First-principles data

Crystal & Space group & System & Functional & Density of electronic states g(E) within roughly 0.4 eV on either side of the Fermi level [states/eV per atom] \\
\hline
triclinic Y6As2PS3 & P-1 & Br_S (site 2 of 2), substitution level 1/9 & r²SCAN+D3(BJ)-ATM & 0.320 \\